When polar orthorhombic (Pca21) ZrO₂ with Zn on 3.12% of the cation sites and compensating vacancies on 1.56% of the O sites ((111) film, 0% biaxial strain, Zr₃₁ZnO₆₃ SQS cell, homogeneous polarization switching with polar and spacer layers interchanged) is calculated with DFT-PBEsol (remark: not checked against measurements), the switching barrier E_b is 38.8 meV per formula unit, the energy of the switched state referenced to the as-built state, dopants staying on the same sites is 19.3 meV per formula unit and the half of the polarisation reversal 2P_s along the c-axis is 49.9 μC/cm2.
When polar orthorhombic (Pca21) ZrO₂ with Ga on 6.25% of the cation sites and compensating vacancies on 1.56% of the O sites ((111) film, biaxial strain ε = +1%, one Zr₃₀Ga₂O₆₃ quasirandom cell, lowest-lying unconstrained +P to −P path found, 32 f.u.) is calculated with HSE06 on r2SCAN+rVV10 geometries (remark: not checked against measurements), the switching barrier E_b is 22.4 meV per formula unit.
When Sr- and Ta-codoped o-Hf₀.₅Zr₀.₅O₂ (Pca2₁), Sr at 3.12% and Ta at 6.25% of the cation sublattice (zero stress, one Zr₁₅Hf₁₄Ta₂SrO₆₄ SQS supercell, coherent switching, oxygen moving across the cation planes, Pbcm pathway) is calculated with DFT (LDA) (remark: not checked against measurements), the switching barrier E_b is 138.5 meV per formula unit, the energy of the switched state referenced to the as-built state, dopants staying on the same sites is -0.6 meV per formula unit and the half of the polarisation reversal 2P_s along the c-axis is 66.3 μC/cm2.
We ran DFT-PBEsol on Al- and Ta-codoped o-Hf₀.₅Zr₀.₅O₂ (Pca2₁), Al at 6.25% and Ta at 6.25% of the cation sublattice (-2% biaxially strained (001) film, disorder represented by a single Hf₁₄Zr₁₄Al₂Ta₂O₆₄ SQS, concerted polarization flip along the tetragonal pathway) (remark: not checked against measurements; the tetragonal structure is distorted) and found that its switching barrier E_b is 62.2 meV per formula unit, its energy of the switched state referenced to the as-built state, dopants staying on the same sites is 2.7 meV per formula unit and its half of the polarisation reversal 2P_s along the c-axis is 57.2 μC/cm2.